First-principles data

r2SCAN+U run on triclinic BaFe(SO4)2 (space group P-1, #2) finished: bulk over shear modulus = 1.41, longitudinal sound speed = 4.55 km/s, transverse sound speed = 2.74 km/s, mean sound speed = 3.03 km/s, Debye temperature = 378 K, minimum lattice thermal conductivity = 0.98 W/(m K)